| compound | system | functional | remark | Gibbs energy of the product complex relative to the separated reactants (25 °C) [kJ/mol] |
|---|---|---|---|---|
| F⁻-induced Ge–Si bond scission in the SiGe model cluster Ge(SiH3)(OH)2-SiH3 in water | 1 further explicit water, etchant at 1 mol/L, associative path | ωB97M-V/SMD//B3LYP-D4 | this method missed its lab check; with so few waters the separated reactants lie too high, so the etchant seems too reactive | -7.5 |